Simulation summary

DFT-r2SCAN gives an Al_Si center in cubic Cs₂SiF₆ [No. 225] (substitution level 1/4) a net spin magnetic moment per cell of 1 μB and a highest spin moment of any atom of 0.146 μB.
DFT-PBEsol predicts that a V_Y⁰ center (site 1 of 2) in orthorhombic YScN₂ [No. 47] (calculated in a cell of 24 atoms) (remark: doubtful: the moment doesn't fit the electron count, so bands are partly filled on this k-mesh) has a net spin magnetic moment per cell of 0.514 μB and a highest spin moment of any atom of 0.105 μB.
DFT (LDA) predicts that a Bi_Sn center in monoclinic Sn₂GeS₂Se₄ [No. 12] (substitution level 1/6) (remark: doubtful) has a net spin magnetic moment per cell of 0.002 μB and a highest spin moment of any atom of 0.000 μB.
DFT-r2SCAN predicts that a neutral Cu interstitial in RbCa2Cl5 [Immm] (32-atom cell) has a net spin magnetic moment per cell of 1 μB and a highest spin moment of any atom of 0.121 μB.
r2SCAN-L gives a Bᵢ⁰ center in monoclinic Al₃B₅N₅P₃ [No. 8] (calculated in a cell of 32 atoms) (remark: doubtful) a net spin magnetic moment per cell of 0.010 μB and a highest spin moment of any atom of 0.008 μB.
DFT-PBEsol gives an Ir_Ca center (10-fold site) in orthorhombic Ca₃SiO [No. 74] (substitution level 1/18) (remark: doubtful) a net spin magnetic moment per cell of 0.209 μB and a highest spin moment of any atom of 0.053 μB.
SOGGA predicts that a neutral Sn vacancy in MgCu2SnSe4 [I-42m] (32-atom cell) (remark: doubtful: the moment doesn't fit the electron count, so bands are partly filled on this k-mesh) has a net spin magnetic moment per cell of 0.790 μB and a highest spin moment of any atom of 0.043 μB.
ωB97X predicts that Cd substituting for Ag in KAg3ZrSe4 [P-43m] (8.33% Cd) (remark: doubtful) has a net spin magnetic moment per cell of 1 μB and a highest spin moment of any atom of 0.105 μB.
DFT-r2SCAN gives a Sc_Cr⁰ center in monoclinic RbScCr₂O₈ [No. 12] (calculated in a cell of 36 atoms) a net spin magnetic moment per cell of 1 μB and a highest spin moment of any atom of 0.360 μB.
r2SCAN+D3(BJ) predicts that a Si_Sb center in triclinic La₃SbO₃ [No. 2] (substitution level 1/4) (remark: doubtful) has a net spin magnetic moment per cell of 0.333 μB and a highest spin moment of any atom of 0.116 μB.
LDA+U predicts that Ir substituting for Si in Ni2SiO4 [Fd-3m] (1 in 4) has a net spin magnetic moment per cell of 15 μB and a highest spin moment of any atom of 1.692 μB.
DFT-PBEsol predicts that a neutral H vacancy in Sr2AlO3H [I4mm] (35-atom cell) has a net spin magnetic moment per cell of 1 μB and a highest spin moment of any atom of 0.039 μB.
DFT (LDA) gives an Al_Ge center in a sheet of GeSe (11.1% Al doping) (remark: doubtful) a net spin magnetic moment per cell of 0.365 μB and a highest spin moment of any atom of 0.024 μB.
mTASK gives a V_Sr⁰ center in monoclinic NaSrBO₃ [No. 14] (calculated in a cell of 48 atoms) a net spin magnetic moment per cell of 2 μB and a highest spin moment of any atom of 0.201 μB.
HSE12 gives a Bi_Ca center in orthorhombic perovskite CaVO₃ (substitution level 1/8) (remark: doubtful: the cells may be in different spin or electronic states, so their differences needn't come from the stated change) a net spin magnetic moment per cell of 9 μB.
TASK gives Te substituting for Br (next to 2 Ge and 1 Mn) in Mn2GeBr6 [C2/m] (1 in 24) a net spin magnetic moment per cell of 39 μB and a highest spin moment of any atom of 4.621 μB.
r2SCAN+D3(BJ)-ATM predicts that P substituting for S (site 2 of 3) in Zr2TiS6 [P-3m1] (1 in 24) (remark: doubtful: the moment doesn't fit the electron count, so bands are partly filled on this k-mesh) has a net spin magnetic moment per cell of 0.555 μB and a highest spin moment of any atom of 0.134 μB.
r2SCAN+SOC gives a Na_Ta center in M-type GdTaO₄ (substitution level 1/4) a net spin magnetic moment per cell of 23.91 μB, a highest spin moment of any atom of 6.721 μB and a magnitude of the largest atomic orbital magnetic moment of 0.024 μB.
r2SCAN+rVV10 gives a W_Si center in hexagonal Bi₂Si₃O₉ [No. 176] (substitution level 1/6) a net spin magnetic moment per cell of 2 μB and a highest spin moment of any atom of 0.917 μB.
BEEF-vdW gives a Ge_Ga center (site 2 of 4) in hexagonal Ga₂SeS [No. 187] (substitution level 1/24) (remark: doubtful) a net spin magnetic moment per cell of 0.250 μB and a highest spin moment of any atom of 0.047 μB.
DFT-r2SCAN predicts that a Ga_Fe center in rhombohedral BiFeO₃ [No. 161] (substitution level 1/8) has a net spin magnetic moment per cell of 5 μB and a highest spin moment of any atom of 3.908 μB.
DFT-r2SCAN gives an As_Te center in orthorhombic CaLaCuSe₂Te [No. 63] (substitution level 1/6) (remark: doubtful: the moment doesn't fit the electron count, so bands are partly filled on this k-mesh) a net spin magnetic moment per cell of 0.658 μB and a highest spin moment of any atom of 0.120 μB.
AM05 predicts that a V_Zr⁰ center in monoclinic SrZrO₃ [No. 12] (calculated in a cell of 40 atoms) has a net spin magnetic moment per cell of 3.998 μB and a highest spin moment of any atom of 0.915 μB.
DFT-PBEsol predicts that a V_Ni⁰ center in beta-NiC₂O₄ (calculated in a cell of 28 atoms) (remark: not the ground state) has a net spin magnetic moment per cell of 4 μB and a highest spin moment of any atom of 1.197 μB.
DFT-PBEsol gives a V_In⁰ center (site 2 of 5) in monoclinic In₅Al₃As₈ [No. 6] (calculated in a cell of 32 atoms) (remark: doubtful: the moment doesn't fit the electron count, so bands are partly filled on this k-mesh) a net spin magnetic moment per cell of 0.763 μB and a highest spin moment of any atom of 0.207 μB.
DFT-HSE06 gives a W_Cr⁰ center in trigonal W₅CrN₆ [No. 156] (calculated in a cell of 48 atoms) a net spin magnetic moment per cell of 8.866 μB and a highest spin moment of any atom of 1.973 μB.
PBEsol+D3(BJ) predicts that a neutral Cs vacancy (next to 6 H) in Cs5H4Br [C2/m] (30-atom cell) has a net spin magnetic moment per cell of 1 μB and a highest spin moment of any atom of 0.029 μB.
r2SCAN-L predicts that a Mn_V center in tetragonal VN [No. 109] (substitution level 1/18) has a net spin magnetic moment per cell of 2 μB and a highest spin moment of any atom of 1.773 μB.
DFT-PBEsol predicts that a neutral Cr vacancy in Ta2CrB6 [P6/mmm] (36-atom cell) (remark: doubtful) has a net spin magnetic moment per cell of 1.292 μB and a highest spin moment of any atom of 0.460 μB.
vdW-DF2 predicts that an Ir_Zn center (site 4 of 4) in 8H-ZnS [No. 186] (substitution level 1/24) has a net spin magnetic moment per cell of 2.999 μB and a highest spin moment of any atom of 1.652 μB.
DFT-PBEsol gives a Co_Al center in 3C-AlN (12.5% Co doping) a net spin magnetic moment per cell of 3.999 μB and a highest spin moment of any atom of 2.626 μB.
r2SCAN+D3(BJ)-ATM gives a Li_Pt center in MgAgAs-type TiPtGe (substitution level 1/8) a net spin magnetic moment per cell of 1 μB and a highest spin moment of any atom of 0.132 μB.